Ca4AlGa3O10 (C2) | MACE-MPA-0+D3(BJ) (machine-learned potential) | bulk modulus 138 GPa
tetragonal Ba<sub>2</sub>VS<sub>4</sub> (I4/mmm, no. 139), (100) face, film 11.5 angstroms in thickness | r2SCAN | surface energy 0.50 J/m²
rhombohedral KBiTe<sub>2</sub> (R-3m, no. 166), (10-10) face, film 5.2 angstroms in thickness | r2SCAN | surface energy 0.49 J/m²
tetragonal Ir<sub>2</sub>Ni (I4/mmm, no. 139), (001) face, film 16.2 angstroms in thickness | r2SCAN | work function 5.69 eV
Ag2La4HgSn (Pmmm), Cd substituting for Ag (site 2 of 2), 25% Cd | PBEsol | density of states within about 0.4 eV of the Fermi level 0.997 states/eV per atom
tetragonal TiMoAl<sub>6</sub> (P4/mmm, no. 123), neutral Al antisite on the Mo site (Al<sub>Mo</sub>), 32-atom host supercell, chemical potentials taken from the elemental phases | r2SCAN | formation energy 2.12 eV
Ta5Ru (C2/m), (100) surface, 19.4 Å film | LDA | computed band gap 0.00 eV
Hf<sub>2</sub>ZrS<sub>2</sub>Se<sub>4</sub>, two-dimensional (2D) nanosheet | r2SCAN | electron affinity 5.06 eV